DFT results

DFT-HSE06 run on Si, Au_Si-F_i, charge -1, spin 1/2, about Cs symmetry, nucleus: Au with 3 Si at 2.34 to 2.43 Å and 1 F at 2.47 Å, part of the defect, 2.43 Å from the atom with the most spin (remark: transition-metal guests' couplings missed their lab check; sensitive to the k-mesh; the orbital term is left out, and may be large) finished: isotropic HFCC of gold-197 = -46.4 MHz, ¹⁹⁷Au anisotropic hyperfine coupling b (A∥ = a + 2b) = 18.4 MHz